DFT results

Crystal, System, Method, Remark, Result
isolated Cu adatom at an Sb-alloyed A-type step edge on Cu(111) (Sb in alternate edge sites), -, r²SCAN+rVV10, "this method missed its lab check on metal adatoms; the adatom is metastable, as it's lower once it enters or rearranges the surface; the added element's arrangement is assumed", "adsorption energy at the step's foot, from the free atom (negative if bound) -3.663 eV"
wurtzite AlN doped with 33.3% In on the cation sites, "(0001) film, biaxial strain ε = +1%, one Al32In16N48 quasirandom cell, no domain walls", r2SCAN, not checked against measurements, elastic constant C11 312 GPa; elastic constant C12 115 GPa; elastic constant C13 100 GPa; elastic constant C33 309 GPa; elastic constant C44 92 GPa
gas-phase dissociation SiEt → Si + C2H5, -, CCSD(T)//ωB97X-D3(BJ), not checked against measurements, bond dissociation energy at 0 K 2.77 eV
Si DB with Si_2O backbonding near the interface of HfO2/SiO2/Si(001), "0.5 Å into the Si from interface 4, the lower (001) face of Si against SiO2, total charge 0, reaction: Si-H + NH3 → Si-NH2 + H2", HSE06 + transition-state theory with a kT/h prefactor, one path at one site in one model; the products have a lower arrangement; not checked against measurements, log10 of the zero-point-corrected reverse rate per second (at 125 °C) 0.3; log10 of the zero-point-corrected reverse rate per second (at 400 °C) 5.7
amorphous phase of In-Ga-Zn-O with 1:1:2 cation stoichiometry, "O atom (bonded to 2 In, 1 Ga and 1 Zn; to 1 In, 1 Ga and 1 Zn without the defect; 2.96 Å from the defect) at an O vacancy holding two H (charge 0; as two H on metals; the missing O was bonded to 1 In, 1 Ga and 2 Zn; nearest metals In at 1.9 Å, Zn at 2.4 Å, Zn at 2.4 Å, Ga at 2.7 Å and Zn at 3.4 Å)", LAK on r²SCAN geometries, such values missed their lab check; a learned potential made the glass; includes a lasting rearrangement of the glass, quadrupole coupling C_Q of ¹⁷O 1.50 MHz
bare Au(111) substrate, "ordered monolayer of the thiol C18H38S (R-SH → RS* + ½ H2, R = octadecyl)", optB88-vdW on rev-vdW-DF2 geometries, this kind of calculation missed its lab check; without the metal adatoms that real thiolates bind; without the herringbone reconstruction, "packing density with the lowest energy per molecule (out of 3.92, 4.58 and 5.49) 4.58 molecules/nm²"
dissociation of GeFI3 into GeFI2 and I in the gas phase, -, B2GP-PLYP-D3(BJ)//ωB97X-D3(BJ), not checked against measurements, bond dissociation energy at 0 K 2.44 eV
non-crystalline SiO2 with 4.1 surface OH groups per square nanometer, "reaction O-H* + RuO4 → O-RuO3(OH)* at a full inhibitor layer of butyltrihydroxysilane (bound by Si(nBu)(OH)3 + H* → SiC4H11O2* + H2O; 2.8 per nm²), 1.45 nm² surface unit cell, gas-phase pressure of 10 Pa", transition-state theory on optB88-vdW//r²SCAN+rVV10, "not checked against measurements; one patch of a glass that a learned potential made; the product can fall back, so it assumes a further step that takes 1 s; the slab has a lower form; with estimated vibrations", "log10 of the net rate per site in s⁻¹, ignoring competing reactions (150 °C) -22.4; log10 of the net rate per site in s⁻¹, ignoring competing reactions (250 °C) -20.4; log10 of the net rate per site in s⁻¹, ignoring competing reactions (350 °C) -19.1"